Computed values

Calculations on CH4* decomposition into CH3* and H* on ruthenium (10-15) precovered with 7.4 CH3 nm⁻² (1.35 nm² cell) with harmonic transition-state theory on optB88-vdW//rev-vdW-DF2 (remark: the same calculation in rev-vdW-DF2 missed its lab check on clean surfaces' barriers) yield a log10 of the forward rate constant in s⁻¹ at 200 °C of 0.7, a log10 of the forward rate constant in s⁻¹ at 300 °C of 2.5, a log10 of the forward rate constant in s⁻¹ at 400 °C of 3.7, a log10 of the reverse reaction rate per site in s⁻¹ at unit coverages and 300 °C of 10.1 and a log10(reaction probability per collision from the gas) at 300 °C, site blocking by the layer ignored of -8.7.